Simulation summary

Compound & Symmetry & Theory & Electrons per atom (filled shells, Dy 5d) & Band centre from the Fermi level (filled shells, Dy 5d) [eV] & Electrons per atom (filled shells, Pa 6d) & Band centre from the Fermi level (filled shells, Pa 6d) [eV] & Electrons per atom (filled shells, Pa 5f) & Band centre from the Fermi level (filled shells, Pa 5f) [eV] \\
\hline
DyPaPo4 & Imm2, no. 44 & r2SCAN+rVV10 & 2.0 & -2.85 & 2.8 & -3.40 & 1.8 & -1.09 \\